DFT results

KAg3SnS4 (I222)
functional: DFT-r2SCAN
theoretical direct band gap: 1.56 eV

AlB2-type Ga₂Ba, (101̄1) face
functional: DFT-PBE
work function φ: 2.98 eV

Zr₅AuN₃ (P4/mmm)
functional: DFT-PBE
ρ_calc: 8.45 g/cm^3
E_compound − E_competing phases: 7 meV per atom
cohesive energy (E_coh): 6.84 eV/atom
density of states at the Fermi energy: 0.44 per eV per atom

A-site-ordered perovskite Co₂LaBaO₆
functional: r²SCAN+U
ρ_calc: 6.80 g/cm^3
E_compound − E_competing phases: 69 meV per atom
density of states at the Fermi energy: 0.16 per eV per atom